Simulation summary

Q: What does DFT-LDA give for rhombohedral Al3B2As5 (R3m) (on the lattice of Al3B2P5)?
A: The calculated smallest direct gap is 0.927 eV.

Q: What does r²SCAN give for orthorhombic WMoRhPt (Pmmm)?
A: The transverse speed of sound in a polycrystal is 3.197 km/s and the elastic Debye temperature is 430.3 K.